DFT results

Task: estimate the ωB97M-V/SMD//B3LYP-D4 result for aqueous Ga-N scission with Cl⁻ as the etching species (Ga(OH)₂(H₂O)-NHGa(OH)₂(H₂O) cluster for GaN) (3 added explicit waters, c(etchant) = 1 mol/L, via initial addition of the new group to the metal) (remark: this method missed its lab check; includes the metal's uptake of water; the metal may hold too few waters; forms with a further bridge, which can be much lower, were left out).
Answer: electronic energy of the reactant complex relative to the isolated reactants -68.0 kJ/mol, E_elec rel. to isolated reactants (TS1, Ga-Cl formation/H transfer) -59.0 kJ/mol, electronic energy of the uncleaved intermediate with a new non-water group attached to the metal, relative to the sum of the isolated reactant energies -84.1 kJ/mol, TS2 electronic energy (Ga-N bond breaks, vs. free reactants) -24.1 kJ/mol and ΔEel(separated reactants → product complex) -89.1 kJ/mol

Q: What does ωB97M-V/SMD//B3LYP-D4 give for HF-mediated Si–N bond cleavage in the Si(OH)₃-NH₂ cluster model of SiN_x in water (associative pathway, 3 additional explicit waters, etchant concentration 1 mol/L) (remark: this method missed its lab check)?
A: The electronic energy of the reactant complex relative to the isolated reactants is -64.5 kJ/mol, the electronic energy of TS1 (Si–F bond formation) relative to the isolated reactants is -60.4 kJ/mol, the ΔE_elec of the intermediate (adduct) vs. separated reactants is -118.4 kJ/mol, the TS2 electronic energy (Si-N bond breaks, vs. free reactants) is -89.1 kJ/mol and the ΔEel(separated reactants → product complex) is -111.9 kJ/mol.